First-principles data

formula  space group  system  method  remark  surface energy [J/m²]
(110) TiTa₄W₅ surface  P4/mmm, no. 123  4.5 Å thin film  r²SCAN  -  3.00
(100) KSr₂RuO₅ surface  Immm, no. 71  7.7 Å thin film  r²SCAN  not the ground state  0.80
(110) MgScHfFe surface  P4mm, no. 99  6.5 Å thin film  HSE12+SOC  doubtful: it includes the strain energy of another functional's geometry  1.59
TaPd2  Immm  (010) surface, 3.8 Å film  r2SCAN+SOC  doubtful: it includes the strain energy of another functional's geometry  2.52
TiNbGe  P4/nmm  (101) surface, 9.7 Å film  vdW-DF3-opt2  doubtful: it includes the strain energy of another functional's geometry  2.63
(001) V₂Pd₅ surface  C2/c, no. 15  3.5 Å thin film  r²SCAN  doubtful: it includes the strain energy of another functional's geometry  1.85
(001) Nb₂W₂Mo₃ surface  C2/m, no. 12  7.0 Å thin film  r²SCAN  -  3.54
(001) Ti₄SnTe₈ surface  F4̄3m, no. 216  16.9 Å thin film  PBEsol  -  0.28